Computed values

CTiV [P3m1, #156] (SL with (m, n) = (3, 3)) was studied in PBEsol, where its ρ_calc equals 5.267 g/cm³, its mean nearest-neighbour distance equals 2.047 Å, its length of lattice vector a equals 2.938 Å, its cell length c equals 14.02 Å, its mean bond length at the V site for 3-fold coordination equals 2.020 Å and its mean bond length at the Ti site for 3-fold coordination equals 2.084 Å.
Within PBEsol, InAlPAs [P3m1, #156] (-3% [1-100] uniaxial strain) is found to have a strain energy per atom of 6.542 meV atom⁻¹ and a uniaxial stress (+ tensile, − compressive) of -2.808 GPa.
BeHg5Se4Te2 [P3m1] was studied in PBEsol, where its ΔE_f equals -0.16 eV per atom.
Within r2SCAN, Co4PtAl5 [P4/mmm] (+1.12% shear strain between [110] and [001]) is found to have a near-Fermi-level density of states (DOS, window half-width ≈ 0.2 eV) of 0.290 states/eV per atom, a strain energy per atom of 0.593 meV atom⁻¹ and a shear stress component of 1.455 GPa.
LaCu5F8 [I-4m2, #119] was studied in r2SCAN (remark: doubtful: two programs disagree under PBEsol), where its volume equals 14.7 Å^3/atom.
Within HSE06, wurtzite ZnS (shear strain of +1.5% between the [0001] and [1-100] directions) is found to have a calculated direct band gap of 3.442 eV. When unstrained ZnS (2H, P63mc) is measured, the band gap is 3.91 eV (2 K, gap at Gamma).
Within PBEsol, Ag4BrCl3 [Amm2] is found to have a hole eff. mass (directional harmonic avg.) of 0.574 m0, a maximum zone-centre phonon frequency ω_max of the modelled cell of 212.8 cm^-1 and a mixing energy relative to AgCl and AgBr in the P42/mnm structure of 1.562 meV atom⁻¹.
Rb2SCl6 [Fm-3m, #225] (+0.5% [111] uniaxial strain) was studied in HSE06, where its calculated direct band gap equals 3.089 eV.
chalcopyrite CdSnAs2 [I-42d, #122] was studied in PET-OMAD-S (machine-learned potential), where its incompressibility equals 54 GPa.
Ga2AlN3 [P3m1] (+2% uniaxial strain along [0001]) was studied in vdW-DF3-opt1, where its volume equals 11.3 Å^3/atom.
Within PBEsol, InAlP2 [R3m, #160] is found to have a softest optical mode frequency at q = 0 (negative if unstable) of 46.26 cm^-1.
ZrTa3Si4Te4 [I4mm, #107] ((001) plane strained biaxially by +2.4%) was studied in r2SCAN+D3(BJ), where its volume equals 21.8 Å^3/atom.
Within PET-OMAD-S (machine-learned potential), LaPdSb [F-43m, #216] (remark: without LO-TO splitting) is found to have a highest optical phonon frequency at Γ of 137 cm^-1.
Within PBEsol, CdMg3ZnS2Te3 [Cm, #8] ((001) plane strained biaxially by -1.6%) (remark: without LO-TO splitting) is found to have a highest optical phonon frequency at Γ of 350 cm^-1.
BeCd4SSe4 [Imm2, #44] was studied in r2SCAN, where its calculated electronic band gap equals 1.29 eV.
HfZrMn4 [F-43m] (+0.5% uniaxial strain along [110]) was studied in HSE06 (remark: doubtful), where its volume equals 18.2 Å^3/atom.